First-principles data

Ba$_{3}$O$_{2}$Te (I4/mmm), partner: Ag(001) / r2SCAN+rVV10 / work of adhesion to Ag(001) by r2SCAN+rVV10 0.91 J/m² / wetting ratio with Ag(001) by r2SCAN+rVV10 0.36
Li7CuTe2O10 (P-1), partner: Ag(001) / r2SCAN+rVV10 / work of adhesion to Ag(001) by r2SCAN+rVV10 1.04 J/m² / wetting ratio with Ag(001) by r2SCAN+rVV10 0.41 / energy of the interface with Ag(001) by r2SCAN+rVV10 1.03 J/m²
Cu2Mg11S12 (P-3m1) / r2SCAN+rVV10 / work of adhesion to Ag(001) by r2SCAN+rVV10 0.84 J/m² / wetting ratio with Ag(001) by r2SCAN+rVV10 0.33
Li$_{4}$TeO$_{5}$ (P-1), partner: Ag(001) / r2SCAN+rVV10 / work of adhesion to Ag(001) by r2SCAN+rVV10 0.60 J/m² / wetting ratio with Ag(001) by r2SCAN+rVV10 0.23 / energy of the interface with Ag(001) by r2SCAN+rVV10 1.56 J/m²